{"compound": "ordered Hf0.5Zr0.5O2", "space_group": "Pc", "system": "oxygen self-interstitial, polar orthorhombic phase, Hf and Zr in alternate (001) planes, charge 0, on the O site with 2 Zr at 2.04 to 2.16 Å and 1 Hf at 2.13 Å, atom: O with 1 O at 1.46 Å, 2 Zr at 2.08 to 2.13 Å and 1 Hf at 2.73 Å, bonded to the defect's own O", "method": "HSE06 ΔSCF on r²SCAN geometries", "remark": "such values missed their lab check", "O 1s XPS chemical shift vs. the equivalent site in the defect-free crystal [eV]": 2.61, "O 1s XPS chemical shift vs. the mean of all oxygen sites in the defect-free crystal [eV]": 2.37}
{"compound": "Fe(C4H6)(CO)⁻ + CO channel of dissociative attachment to Fe(C4H6)(CO)2 in the gas phase", "system": "ligand: butadiene", "method": "r²SCAN-D4//ωB97X-D3(BJ)", "remark": "not checked against measurements; a ground state's spin is unsure", "0 K thermochemical threshold energy [eV]": 0.58}
{"compound": "reaction Ir(EtCp)(cod)(g) + 9/4 (CH3)3CNH2(g) → Ir(s) + 87/8 C2H4(g) + 9/4 HCN(g)", "system": "cod: 1,5-cyclooctadiene", "method": "CCSD(T) with measured sublimation enthalpies", "enthalpy change of the reaction at 298 K [eV]": 10.36}
{"compound": "elementary step CH3* + * → CH2* + H* on W(110)", "method": "r²SCAN+rVV10//rev-vdW-DF2", "remark": "not checked against measurements", "ΔE_r (each adsorbed species calculated separately) [eV]": -0.52}
{"compound": "chlorine interstitial defect in a-In-Ga-O, In/Ga = 1/1", "system": "charge -1, as a chloride ion, with Cl bonded to In at 2.59 Å, In at 2.85 Å, In at 2.97 Å", "method": "r2SCAN meta-GGA", "remark": "a learned potential made the glass", "wavenumber of the highest harmonic normal mode of the defect in a frozen host [cm-1]": 252, "AIM charge q(Cl) of that atom [e]": -0.69}
{"compound": "the gas-phase reaction V(iPr)4 → V(iPr)3 + iPr", "method": "PBE0-D3(BJ)", "DH_298 (bond dissociation enthalpy) [kJ mol⁻¹]": 180.8, "reaction entropy ΔS_r (298 K, 1 bar) [J/(mol K)]": 198}
{"compound": "diamond-cubic Ge", "space_group": "Fd-3m", "system": "substitutional phosphorus dopant paired with an oxygen interstitial, most favourable atomic arrangement for each defect charge", "method": "DD-r²SCAN", "P_min (q = +1, E_F at VBM), lowest principal value of the elastic dipole tensor P_ij (P > 0 for expansion) [eV]": 0.1, "elastic dipole P_mid (intermediate eigenvalue, positive for outward expansion of the crystal), charge +1, E_F = VBM [eV]": 0.5, "largest principal value of the elastic dipole tensor in charge state +1 with the Fermi level at the VBM (positive for lattice expansion) [eV]": 13.6}
{"compound": "calcium and zirconium co-doped zinc blende AlN, 4.17 at.% Ca and 4.17 at.% Zr on the cation sublattice", "system": "σ = 0, single SQS configuration, Al44Ca2Zr2N48", "method": "HSE06 on r²SCAN+rVV10 geometries", "remark": "not checked against measurements", "VBM relative to wurtzite, aligned at the anions [eV]": 0.57, "shift of the conduction band minimum from its wurtzite-phase value, referenced to the anions [eV]": -0.97}